compound & symmetry & system & functional & remark & result \\
\hline
Mg$_{3}$CdTe$_{4}$ & No. 215 & Al$_{\mathrm{Mg}}$, ordered alloy, chemical potentials referenced to the elemental phases & HSE06 hybrid DFT & not checked against measurements & defect formation enthalpy with the Fermi energy at midgap 1.00 eV; lowest-formation-energy charge state at midgap 1 e; formation energy at the VBM for charge state +1 -0.37 eV; formation energy at the VBM for charge state -1 4.88 eV \\
breaking of the Mo-O bond in a cluster model of MoO$_{3}$, MoO$_{2}$(OH)-OMoO$_{2}$OH, on reaction with F⁻ in the aqueous phase & - & 6 additional explicit waters, etchant concentration 1 mol/L, via initial coordination of the entering group to the metal & PBE0-D3(BJ)/SMD//B3LYP-D4 & this method missed its lab check; includes the metal's uptake of water; the metal may hold too few waters; forms with a further bridge, which can be much lower, were left out & ΔG of the reactant complex vs. separated reactants (25 °C) -40.1 kJ/mol; Gibbs free energy difference ΔG at 25 °C of transition state 1 (Mo-F formation accompanied by H transfer) with respect to the sum of the isolated reactants -30.5 kJ/mol; ΔG of the intermediate vs. separated reactants (bond intact, new ligand other than H2O on the metal, 25 °C) -62.4 kJ/mol; ΔG(separated reactants → product complex) at 25 °C -32.1 kJ/mol \\
adsorbate-free Re(0001) surface & - & ordered monolayer of the amine C6H7N (R-NH2 → RNH2*, R = phenyl), Γ = 5.08 molecules nm⁻², 2/cell & r2SCAN+rVV10 on rev-vdW-DF2 geometries & not checked against measurements; not every molecule is bonded to the surface & energy change per molecule on reaction of the gas with the uncoated surface (negative if energy is released) -1.08 eV \\
non-crystalline In-Zn oxide of metal composition In:Zn = 5:1 & - & O atom (bonded to 3 In; 3.13 Å from the defect) at an O vacancy holding one H (charge -1; as H on metal; the missing O was bonded to 3 In; nearest metals In at 1.9 Å, In at 2.0 Å, In at 3.4 Å, In at 3.5 Å and Zn at 3.5 Å) & LAK on r2SCAN geometries & such values missed their lab check; a learned potential made the glass; it may ionize in a larger cell; metals trap two of the electrons, and in HSE06 such forms are almost never as stable as charge +1 & C_Q(¹⁷O) 4.71 MHz \\
As-doped diamond (Fd-3m) with [As] = 2.8×10²¹ cm⁻³ (1.56 at.% on C sites) & - & neutral dopants in a periodic supercell, undoped r2SCAN lattice parameters, without SOC & LAK on r2SCAN geometries & not checked against measurements & scattering potential of the dopant for conduction electrons (product of cell volume and r.m.s. matrix element, wave vector change 0.88 Å⁻¹, 0.00 eV from the band edge) 42 eV Å³ \\
alpha-Al2O3 & R-3c & C on O's site next to Mg on Al's site, charge 0, spin 1/2, about C1 symmetry, nucleus: O with 3 Al at 1.82 to 2.06 Å and 1 Mg at 2.05 Å, 2.54 Å from the atom with the most spin & HSE06 hybrid DFT & - & ¹⁷O principal hyperfine coupling constant (smallest in magnitude) -19.0 MHz; ¹⁷O A-tensor eigenvalue of intermediate magnitude -19.0 MHz; ¹⁷O principal hyperfine coupling constant (largest in magnitude) -46.8 MHz; core-polarisation term of the isotropic ¹⁷O HFCC 7.15 MHz \\
V$_{2}$N & No. 162 & solute Zn atoms, chemical-potential range limited by precipitation of the pure elements or by vacancies forming spontaneously, without other compounds as competing phases & PBEsol on r2SCAN geometries & not checked against measurements & Q$_{int}$ (equilibrium, V-rich, from the most stable site) 3.78 eV; Q$_{int}$ (equilibrium, N-rich, from the most stable site) 5.47 eV \\
non-crystalline In-Ga oxide of metal composition In:Ga = 1:1 & - & Ga atom (bonded to 5 O; 2.35 Å from the defect) at interstitial H (charge +1; as a hydroxyl; nearest metals Ga at 2.4 Å, Ga at 2.4 Å, In at 2.8 Å, In at 2.9 Å and Ga at 3.0 Å) & LAK on r2SCAN geometries & such values missed their lab check; a learned potential made the glass; includes a lasting rearrangement of the glass & C_Q (e²qQ/h) of ⁷¹Ga 14.8 MHz \\
fluorinated bixbyite Y2O3(111), with 3.1 bridging F per nm² & - & C atom (in C5H7O2; bonded to O and 2 C; one of 2 alike) of reacted acetylacetone (enol) (split into C5H7O2 (on Y) and H (on O)), coverage 0.52 per nm² & HSE06 ΔSCF on r2SCAN+rVV10 geometries & its lab check passed, but had no case like this; other products may be lower; less sure, as electrons probably drifted into a level that the hole pulls down & C 1s core-level binding energy (CLBE, from the surface's pre-adsorption vacuum level, aligned to one measured peak) 292.08 eV \\
aqueous [CuBr2(H2O)3] & - & square pyramidal, doublet & B3LYP-D4/C-PCM with 12 explicit outer waters & - & average first-shell Cu–Br distance 2.536 Å; average Cu–O distance to the coordinated water molecules 2.073 Å; number of H-bonds donated to outer-shell waters 6; count of accepted hydrogen bonds from outer-sphere water 5 \\
*NH$_{3}$ + *F → *NH$_{2}$ + *HF on Rh(100) & - & - & rev-vdW-DF2 & not checked against measurements & ΔE of reaction with adsorbates at infinite separation 0.28 eV \\
the reaction Ir(MeCp)(cod)* + O* → Ir(MeCp)* + cyclo[CH(O)CH2CH2CHCHCH2CH2CH]* on Ir(111) precovered with 5.0 O per nm² & - & 1.61 nm² cell, cod: 1,5-cyclooctadiene & rev-vdW-DF2 & this method missed its lab check on clean surfaces' barriers; the clean surface's value is doubtful; DFT didn't follow the whole path; the clean surface's cell may differ in width & transition-state energy relative to that on the clean surface, both referenced to the gas phase 0.57 eV \\
rock-salt PbSe & Fm-3m & Si on Se's site, with the pure elements as reservoirs & rev-vdW-DF2 with HSE06 band edges & not checked against measurements & defect formation enthalpy with the Fermi energy at midgap 2.84 eV; lowest-formation-energy charge state at midgap -2 e \\
α-quartz SiO$_{2}$(0001) surface with 9.7 geminal OH groups per nm² & - & etch step (*O)2SiF(OH) + HF(g) + H2O(g) → (*O)2SiF2 + H2O(g) + H2O(g) (HF replacing OH, with H2O as the proton's relay), periodic slab with a lateral area of 1.44 nm² & r2SCAN+rVV10 & not checked against measurements & combined adsorption energy E$_{ads}$ of both molecules in the pre-reaction complex (negative if favourable) -1.12 eV; energy of the separated products relative to the separated reactants 0.09 eV; final-state energy relative to the separated reactants (products still adsorbed) -1.09 eV; energy required to desorb both gaseous products 1.19 eV \\
bare β-Si3N4(0001) & - & surface Si atom (bonded to 3 N, and to N of the adsorbate; 0.2 Å below the adsorbate-free surface's top heavy atom; one of 3 alike) beside intact adsorbed Zr(NMe2)4, coverage 0.67 per nm² & PBEsol ΔSCF on r2SCAN+rVV10 geometries & its lab check passed, but had no case like this; the surface is metastable, as it has a lower form; partly dissociated, with a bond stretched by over 18% & Si 2p3/2 core-level binding energy (CLBE, from the surface's pre-adsorption vacuum level, aligned to one measured peak) 106.96 eV; Si 2p3/2 chemical shift referenced to the substrate's own Si 2p3/2 line 0.23 eV \\
Ge(100)-(2×1) surface made up of H–Ge–Ge–SH dimers with all SH groups on one side of the row & - & band of the antisymmetric Hf-Cl stretch of Cl bonded to Hf (one mode per cell) at the reacting site after the step S-H* + HfCl4 → S-HfCl3* + HCl, lateral cell size 1.3 nm² & rev-vdW-DF2 & not checked against measurements; the product may have lower forms & absolute IR intensity A per cell (E-field perpendicular to the surface) 2.5 km/mol \\
reaction Ni(CH2CHCH2)(Cp)* → Ni(CH2CHCH)(Cp)* + H* on Si-terminated NiSi2(111) precovered with 5.2 CH2CHCH2 per nm² & - & simulation cell of 1.15 nm² in the surface plane & harmonic transition-state theory on rev-vdW-DF2 & this method missed its lab check on clean surfaces' barriers; the surface itself rearranges; the layer rearranges into a lower form than its reference; the layer has a lower arrangement that the search missed; counts from the reactant's rearranged layer; the top may be too high, as its layer is in a higher form than the reactant's; the search may have missed a lower arrangement of the layer; may be too fast, as any rise to the separated fragments isn't counted & log10 k$_{f}$(200 °C) in s⁻¹ -6.9; log10 k$_{f}$(300 °C) in s⁻¹ -3.6; log10 k$_{f}$(400 °C) in s⁻¹ -1.2 \\
the reactant complex of the gas-phase abstraction WO2Cl2 + SiCl3 → WO2Cl + SiCl4 & - & doublet & ωB97X-D3(BJ) & - & W-Cl internuclear distance for the bond broken in going from reactants to products 2.25 Å; Mayer bond order (MBO) of the W–Cl bond cleaved during the reaction 1.12; separation of the silicon and chlorine atoms between which the reaction forms a bond 4.28 Å; MBO(Si–Cl) for the bond formed during the reaction 0.00 \\
amorphous In-Ga-Zn oxide (In:Ga:Zn = 1:2:1) & - & Ga atom (with a share of the trapped electrons; neighbours O at 1.85, 1.92 and 1.97 Å; nearest metal Zn at 2.44 Å; 1.44 Å from the defect) at an O vacancy with one H 2.4 Å away (charge -1; as H on metal; the missing O was bonded to 3 Ga; the metals nearest to the vacant site are Ga at 1.4 Å, Zn at 2.0 Å, Ga at 2.3 Å, Zn at 3.0 Å and Ga at 3.2 Å) & r2SCAN meta-GGA & a learned potential made the glass; metals trap two of the electrons, and in HSE06 such forms are almost never as stable as charge +1 & change in atomic-sphere s occupancy Δn$_{s}$ (same atom, with the defect minus without) 0.12 \\
Ru(acac)2(CO)2 adsorbed on Ru(0001) precovered with 23.9 B per nm² & - & 1.59 nm² cell, acac: acetylacetonate & r2SCAN+rVV10//rev-vdW-DF2 & the same calculation in rev-vdW-DF2 missed its lab check on clean surfaces; the surface itself rearranges; the search may have missed a lower arrangement of the layer & E$_{ad}$ (negative = bound) -2.09 eV; coverage-induced change in adsorption energy from the clean surface (positive if weaker) 1.61 eV \\
an O vacancy with added H near the interface of amorphous SiO2 on amorphous InGaZnO4 (model 2) & - & 1.7 Å into the amorphous SiO2 from interface 1 & r2SCAN meta-GGA & one site in one model; includes a wider rearrangement of the stack; not checked against measurements & E$_{b}$(H) at constant q = -1 (vs. free H atom, E$_{b}$ > 0 means bound) 4.28 eV \\
a-In–Ga–Zn–O with cation ratio In:Ga:Zn = 3:2:1 & - & In atom (bonded to 5 O; to 6 O without the defect; 2.26 Å from the defect) at an O vacancy (charge 0; the missing O was bonded to 4 In; nearest metals In at 1.7 Å, In at 2.1 Å, In at 2.1 Å, In at 2.3 Å and Ga at 3.3 Å) & r2SCAN meta-GGA & not checked against measurements; a learned potential made the glass; with the core hole its sign may differ & In 1s BE shift (initial state only) vs. mean In BE of the defect-free film 0.51 eV; initial-state contribution to the In 1s binding energy shift, referenced to the same atom with no defect present 0.41 eV \\
an extra Hf atom in amorphous Ti38B25N37 & - & relaxed from the largest voids, mean over sites & r2SCAN meta-GGA & this method missed its lab check; a learned potential made the glass; some hops don't start from their lowest state; single hops understate the barrier to diffusion & minimum single-hop barrier 1.90 eV; solution energy at the easiest hop's saddle against bulk Hf 0.63 eV \\
amorphous InGaZnO$_{4}$ with a surface OH density of 6.9 nm⁻² & - & band of the symmetric Si-Cl stretch of Cl bonded to Si (the 2nd highest in wavenumber of 3 such; one mode per cell) at the reacting site before the step O-Si(SiCl3)Cl2* + H2O → O-Si(SiCl3)Cl(OH)* + HCl (earlier: Si2Cl6 binds at O-H and loses Cl as HCl; SiCl3 = trichlorosilyl), lateral cell size 1.2 nm² & rev-vdW-DF2 & such values missed their lab check in r2SCAN+rVV10; one small patch, and a learned potential made the glass & harmonic wavenumber 437 cm⁻¹ \\